Computed values

Q: What does DD-PBE0 on HSE06 geometries give for chromium on the zinc site (CrZn) in B4 zinc oxide (charge +1, spin 3/2, about Cs symmetry, nucleus: Zn with 4 O at 1.95 to 1.99 Å, 3.32 Å from the atom with the most spin, mean of 2 alike)?
A: The ⁶⁷Zn electric quadrupole coupling e²qQ/h is 8.77 MHz and the atomic spin population (Voronoi partitioning) is 0.007 electrons.